Simulation summary

compound	space group	case	functional	remark	result
SnPtS$_2$Te$_2$	Imm2, No. 44	-	r2SCAN	-	volume 26.7 Å³/atom
RbO4Br	Pnma	(100) surface, 4.7 Å film	PBEsol	-	surface energy 0.12 J/m2
GdCoBC	Cc, No. 9	-	PET-OMat-S (machine-learned potential)	-	volume 13.1 Å³/atom
SiTe$_2$	-	substitutional Al impurity at the Si site ($\mathrm{Al_{Si}}$) in a sheet, 1 out of 8	PBEsol	-	work function 4.99 eV
Ag$_2$TeS$_3$(0 1 0) surface	Cc, No. 9	17.0 Å slab	HSE06	-	computed band gap 2.43 eV
Pd$_2$Ni$_6$N	-	slab cut parallel to the (111) plane, ≈8-Å-thick layer, indices in the ordered crystal's lattice basis	HSE06	-	density of states within about 0.2 eV of the Fermi level 0.632 states/eV per atom
ScPdIn$_2$(0 0 1) surface	Cmcm, No. 63	10.9 Å slab	HSE12s	doubtful: the differences between the cells may be largely numerical noise or rounding	work function 3.98 eV
TiW$_2$AgAl$_5$(0 1 0) surface	Fmm2, No. 42	20.2 Å slab	PBEsol	-	density of states within about 0.2 eV of the Fermi level 0.712 states/eV per atom
Hf3CSb	Cmcm	(100) surface, 5.2 Å film	PBEsol	-	surface energy 2.31 J/m2
Fe$_2$NiTe$_2$	-	atomically thin sheet	r2SCAN	-	density of states within about 0.4 eV of the Fermi level 0.608 states/eV per atom; spin polarisation near the Fermi level -27.62 %; largest spin moment on one atom 3.140 μB
Cu$_3$Ge(1 1 1) surface	Pm$\bar{3}$m, No. 221	14.8 Å slab	r2SCAN	-	density of states within about 0.2 eV of the Fermi level 0.311 states/eV per atom
TiPd$_4$Al$_3$	R$\bar{3}$m, No. 166	-	PBEsol	-	density of states within about 0.2 eV of the Fermi level 0.542 states/eV per atom; elastic constant C11 243.1 GPa; elastic constant C12 153.1 GPa; elastic constant C13 117.2 GPa; elastic constant C33 285.9 GPa; elastic constant C44 32.55 GPa
ZrTa2Si2	P4/mbm	W substituting for Zr, 1 in 6	HISS	-	density of states within about 0.4 eV of the Fermi level 0.307 states/eV per atom
Ag$_3$Cu$_2$	I4/mmm, No. 139	substitutional Au impurity at the Cu site ($\mathrm{Au_{Cu}}$), 1 out of 10	PBEsol	doubtful	density of states within about 0.4 eV of the Fermi level 0.252 states/eV per atom
Ba$_3$ZrFe$_2$O$_9$	P$\bar{3}$m1, No. 164	substitutional K impurity at the Ba site ($\mathrm{K_{Ba}}$) (site 2 of 2), 1 out of 9	WC	-	net spin moment of the cell 23 μB
GeSi$_{13}$C$_2$	Cm, No. 8	neutral Si vacancy ($\mathrm{V_{Si}}$) (site 3 of 10), 32 atoms/cell	HSE06	-	density of states within about 0.4 eV of the Fermi level 0.093 states/eV per atom
NbRhSb(1 1 0) surface	F$\bar{4}$3m, No. 216	4.3 Å slab	r2SCAN	-	ionization potential 4.46 eV
NaGaTe2	I-42d, tetragonal	point defect Si_Ga, 1 in 8	r2SCAN	-	substitution energy 1.99 eV
Ti$_6$SnSb$_2$	P$\bar{6}$2m, No. 189	-	r2SCAN	-	computed band gap 0.00 eV
Y$_4$Ag$_2$InGa(11$\bar{2}$0) surface	R$\bar{3}$m, No. 166	12.8 Å slab	HSE12	-	work function 3.60 eV
Hf$_3$CN$_2$	P4/mmm, No. 123	substitutional Sn impurity at the Hf site ($\mathrm{Sn_{Hf}}$) (next to 2 C and 4 N), 1 out of 24	r2SCAN	-	density of states within about 0.4 eV of the Fermi level 0.234 states/eV per atom
Co$_2$B(1 0 0) surface	I4/mcm, No. 140	9.8 Å slab	PBEsol	-	surface energy 3.63 J/m2
Ti3Au4	I4/mmm	(100) surface, 6.7 Å film	r2SCAN	doubtful	density of states within about 0.2 eV of the Fermi level 0.615 states/eV per atom; spin polarisation near the Fermi level 16.88 %; largest spin moment on one atom 1.295 μB
PtTe5	Cmmm	(100) surface, 6.2 Å film	r2SCAN	-	mean distance to the nearest neighbour 2.840 Å; distance between the film's outermost nuclei 3.746 Å; shortest distance between two atoms 2.545 Å